DFT results

Crystal, Method, Remark, Result
the reaction Al(N(CH3)2)2F* → Al(N(CH3)2)2* + F* on Al/Co-terminated CoAl(110), harmonic transition-state theory on r2SCAN+rVV10//rev-vdW-DF2, the same calculation in rev-vdW-DF2 missed its lab check on barriers; the slab's lower magnetic state isn't used, "log10 k_fwd (s⁻¹) at 200 °C 5.4; log10 k_fwd (s⁻¹) at 300 °C 7.0; log10 k_fwd (s⁻¹) at 400 °C 8.1; log10 of the reverse rate constant in s⁻¹ at 300 °C, per site at unit coverages 13.1; log10 of the probability of reaction per surface impingement from the gas at 300 °C 0.0"
bimolecular surface reaction of RuCl4 and SiH3 adsorbates to RuCl3 and SiH3Cl adsorbates on the (0001) face of ruthenium, harmonic transition-state theory on RPBE//rev-vdW-DF2, "only an estimate, as no saddle converged; a reactant or product has no intact minimum; further bonds break past the saddle", log10 of the forward rate constant in site⁻¹ s⁻¹ at 200 °C and unit coverages 1.4; log10 of the forward rate constant in site⁻¹ s⁻¹ at 300 °C and unit coverages 3.4; log10 of the forward rate constant in site⁻¹ s⁻¹ at 400 °C and unit coverages 4.9